Within GGA-PBEsol, Heusler TiCo2Sn (Fm-3m, cubic) (remark: doubtful: the average over energy may be far from the value at the Fermi level itself, and can even change the other way) is found to have a spin polarisation of the electronic states near the Fermi level of 11.87 %.

The (110) surface plane of MnNiAs (F-43m, cubic) (10.0 Å film) was studied in r²SCAN (remark: doubtful: the average over energy may be far from the value at the Fermi level itself, and can even change the other way), where its spin polarisation of the electronic states near the Fermi level equals 48.88 %.

Within LDA, K2OsBr6 (Fm-3m) is found to have a spin polarisation of the electronic states near the Fermi level of -46.62 % and a largest single-site spin moment (m_max) of 1.351 μ_B.

A 2D sheet of AlVSe2Te2 (Pm, monoclinic) (2 layers) was studied in PBE+D3(BJ) (remark: doubtful), where its spin polarisation of the electronic states near the Fermi level equals 48.38 %.

Within r²SCAN, the (010) surface plane of MnPd4Zn (P2_1/m, monoclinic) (4.1 Å film) (remark: not the ground state; doubtful) is found to have a spin polarisation of the electronic states near the Fermi level of -6.23 %.

Within r²SCAN, C on the N site (C_N) (next to 3 V) in Al3V3N8 (P-6, hexagonal) (6.25% C) (remark: doubtful) is found to have a spin polarisation of the electronic states near the Fermi level of -8.60 %, a M_tot per cell of 0.142 μ_B and a largest single-site spin moment (m_max) of 0.040 μ_B.

A 2D sheet of cerium tritelluride (Cmcm, orthorhombic) (1 layer) was studied in LDA, where its spin polarisation of the electronic states near the Fermi level equals 85.46 % and its largest single-site spin moment (m_max) equals 0.610 μ_B.

The (10-10) surface plane of Mn3Ni6InGa2 (P-3m1, trigonal) (3.6 Å film) was studied in GGA-PBE (remark: doubtful), where its spin polarisation of the electronic states near the Fermi level equals -26.73 %.

The (010) surface of MnFeCo2 (Imm2) (4.0 Å film) was studied in GGA-PBEsol, where its spin polarisation of the electronic states near the Fermi level equals -52.27 % and its largest single-site spin moment (m_max) equals 3.312 μ_B.

Within GGA-PBEsol, a (111) thin film of Cu3Ni (about 8 Å thick, with Co for the outermost Cu) is found to have a spin polarisation of the electronic states near the Fermi level of -80.48 % and a largest single-site spin moment (m_max) of 1.698 μ_B.

The (100) surface plane of CeCu2SiGe (I4mm, tetragonal) (4.1 Å film) was studied in GGA-PBE, where its spin polarisation of the electronic states near the Fermi level equals 72.74 % and its largest single-site spin moment (m_max) equals 0.867 μ_B.

Within GGA-PBEsol, the (110) surface of Fe2CoPd (P4/mmm) (7.6 Å film) (remark: doubtful) is found to have a spin polarisation of the electronic states near the Fermi level of -55.89 %.